Simulation summary

WNiAl(100) in Cmmm, 8.1 Å film / r²SCAN+rVV10 / electronic DOS in a window of about ±0.2 eV centered on the Fermi energy: 0.855 states/eV per atom
Cu3Au-type PtNi3, Ir incorporated on the Pt sublattice, 1 in 8 / r²SCAN+rVV10 (remark: doubtful: the cells may be in different spin or electronic states, so their differences needn't come from the stated change) / energy of substitution: 0.4 eV
Ni3InBi(11-20) in P-6m2, 4.3 Å film / LDA / electronic DOS in a window of about ±0.2 eV centered on the Fermi energy: 0.921 states/eV per atom
Co13Au2Ni12 in I4/mmm, far pair / GGA-PBEsol / electronic DOS in a window of about ±0.4 eV centered on the Fermi energy: 1.067 states/eV per atom / spin polarization near the Fermi level: -63.53 % / net spin magnetic moment per cell: 28.48 μ_B / maximum atom-resolved spin moment: 1.741 μ_B / defect–defect interaction energy (negative if attractive): -0.160 eV